reaction of HF with GeHF2(SiH3) in water to give GeHF3 and SiH4, pure water as a continuum only, non-dissociated solutes at 1 mol/L
functional: DLPNO-CCSD(T)/CBS//B3LYP-D4 plus ωB97M-V/SMD solvation
remark: checked against only a few measurements; the continuum hydrates HF too weakly
Gibbs free energy of reaction at 25 °C: -40.5 kJ/mol

aqueous reaction H2O2 + H16Si10 (SMILES [SiH2]1[SiH]2[SiH2][SiH]3[SiH2][SiH]1[SiH2][SiH]([SiH2]2)[SiH2]3) → H2O + H16OSi10 (SMILES O1[SiH2][SiH]2[SiH2][SiH]3[SiH2][SiH]1[SiH2][SiH]([SiH2]2)[SiH2]3), pure water as a continuum only, non-dissociated solutes at 1 mol/L
functional: DLPNO-CCSD(T)/CBS//B3LYP-D4 plus ωB97M-V/SMD solvation
remark: checked against only a few measurements
Gibbs free energy of reaction at 25 °C: -468.3 kJ/mol

reaction of H2O with In(OH)2(SbH2)(H2O) in water to give In(OH)3(H2O) and SbH3, pure water as a continuum only, non-dissociated solutes at 1 mol/L
functional: DLPNO-CCSD(T)/CBS//B3LYP-D4 plus ωB97M-V/SMD solvation
remark: checked against only a few measurements
Gibbs free energy of reaction at 25 °C: 53.3 kJ/mol

the aqueous reaction H2O2 + Zr(OH)3(OHf(OH)3) → Hf(OH)3(OOH) + Zr(OH)4, undissociated molecules at 1 mol/L in pure water, no explicit solvent
functional: DLPNO-CCSD(T)/CBS//B3LYP-D4 plus ωB97M-V/SMD solvation
remark: checked against only a few measurements
Gibbs free energy of reaction at 25 °C: 5.3 kJ/mol